compound & symmetry & experiment & method & formation energy [eV/atom] \\
\hline
ZrFeSiH & P4/mmm, No. 123 & - & r²SCAN & -0.6 \\
ε-NbN & P63/mmc & NbN (ε, hexagonal, P63/mmc): formation enthalpy = -234 kJ/mol & r²SCAN & -1.2 \\